r2SCAN+U+rVV10 run on RbPbVCl6 (space group P312) finished: dNN(V–Cl) = 2.40 Å, dNN(Pb–Cl) = 2.87 Å, dNN(Rb–Cl) = 3.22 Å
r2SCAN meta-GGA run on Cu₃Pd₂Sr (space group P6/mmm) finished: free-carrier plasma energy without interband screening = 5.13 eV, −ε′/ε″ (633 nm) = 0.43, solar absorptance αs (opaque) = 40 %, light transmittance τv of a 10 nm layer = 36 %, width of the energy range where the principal components of Re ε differ in sign = 0.00 eV, mean imaginary dielectric constant ε₂ due to interband transitions at wavelengths of 800 to 2500 nm = 25